Computed values

Within DFT (r2SCAN), a Mg6AuGa(100) slab (I4/mmm, No. 139) (slab thickness = 7.4 Å) is found to have a work function Φ of 3.86 eV.
Cd substituting for Tl (CdTl) (site 2 of 2) in LaScTl2Se4 (P2/m, No. 10) (sublattice concentration 1/8) was studied in DFT (r2SCAN), where its calculated width of the largest electronic gap close to EF equals 0.601 eV and its calculated HOMO-LUMO gap equals 0.000 eV.
SrZn2GeSi (I4mm, No. 107) was studied in DFT (PBEsol), where its volume per atom equals 19.1 Å3/atom.
Experiment gives undoped Cu2O (cuprite, Pn-3m) a band gap of 2.2 eV. Ge substituting for Cu (GeCu) in cuprite (Cu2O) (Ge doping level: 6.25%) was studied in HSE12 (remark: doubtful), where its calculated width of the largest electronic gap close to EF equals 0.941 eV, its net spin magnetic moment per cell equals 0.500 μB and its highest spin moment of any atom equals 0.129 μB.